{"compound": "tetragonal potassium hexabromopalladate(IV)", "space_group": "No. 87", "method": "r²SCAN+rVV10", "remark": "without LO-TO splitting", "top optical phonon [cm-1]": 257}
{"compound": "rhombohedral NaAsP2Se6", "space_group": "No. 146", "method": "r2SCAN meta-GGA", "net moment [μB/atom]": 0.00}